Simulation summary

## Ti6Ni2N (C2/m)
PET-OMat-S (machine-learned potential) results
V/N: 14.1 Å³/atom

## Pt4NiAg (No. 123)
HSE06 results
DOS within ~0.2 eV of E_F: 0.435 states/eV per atom
spin polarization near E_F: -23.14 %
largest local magnetic moment (spin contribution): 1.313 Bohr magnetons